DFT results

Within r²SCAN, a single F-for-O substitution in an amorphous InGaZnO4 model obtained by cooling at 270 K ps⁻¹ (charge -1, as a fluoride ion, with two electrons trapped near it, with F bonded to Ga at 1.88 Å, Zn at 2.11 Å, Zn at 2.18 Å) (remark: a learned potential made the glass; in a larger cell the conduction band may take its electrons) is found to have a highest defect-mode frequency in the harmonic, fixed-host approximation of 482 cm⁻¹ and an atoms-in-molecules (AIM) charge on that fluorine atom of -0.80 e.